First-principles data

r²SCAN predicts that the vacancy–C complex (V_N–C_N) in β-silicon nitride in P6₃/m (ground-state configuration in each charge state) (remark: the supercell may bias an open shell's anisotropy; not checked against measurements) has a strain derivative of the defect formation energy, dE_f/dε, for biaxial tension in the (001) plane, q = -1, EF at the VBM of 4 meV/%, a lowest slope of formation energy vs. tensile strain among defect orientations, uniaxial stress along [100], charge -1, Fermi level at the valence band maximum of -115 meV/% and a max ∂E_form/∂ε for [100] uniaxial stress, tension positive, maximum taken over orientations, charge state q = -1, εF = VBM of 107 meV/%.
DD-r2SCAN predicts that Hf on Al's site in theta-Al2O3 in C2/m (in its lowest form at each charge) (remark: the supercell may bias an open shell's anisotropy; not checked against measurements) has a dE_f/dε for biaxial strain in the (001) plane, tension positive, q = 0 of -310 meV/% and a ∂E_form/∂ε for [100] uniaxial loading with free lateral relaxation, tensile strain positive, charge 0 of -76 meV/%.
HSEsol gives substitutional Hg on the Si site (Hg_Si) in low quartz (silica) (ground-state configuration in each charge state) (remark: the supercell may bias an open shell's anisotropy; not checked against measurements) a strain derivative of the defect formation energy, dE_f/dε, for biaxial tension in the (001) plane, q = -1, EF at the VBM of -103 meV/%, a lowest slope of formation energy vs. tensile strain among defect orientations, uniaxial stress along [100], charge -1, Fermi level at the valence band maximum of -57 meV/% and a max ∂E_form/∂ε for [100] uniaxial stress, tension positive, maximum taken over orientations, charge state q = -1, εF = VBM of -24 meV/%.
DD-r2SCAN predicts that the Si–C complex (Si_Ga–C_O) in β-gallium(III) oxide in C2/m (ground-state configuration in each charge state) (remark: the supercell may bias an open shell's anisotropy; not checked against measurements) has a dE_f/dε for biaxial strain in the (001) plane, tension positive, q = 0 of -74 meV/% and a ∂E_form/∂ε for [100] uniaxial loading with free lateral relaxation, tensile strain positive, charge 0 of -10 meV/%.
HSE gives Ti on Hf's site next to a vacancy of O in HfO2 in Pca21 (in its lowest form at each charge) (remark: the supercell may bias an open shell's anisotropy; not checked against measurements) a strain derivative of the defect formation energy, dE_f/dε, for biaxial tension in the (001) plane, q = -1, EF at the VBM of 24 meV/% and a formation energy strain slope, uniaxial tension ∥ [100], q = -1, EF − E_VBM = 0 of 21 meV/%.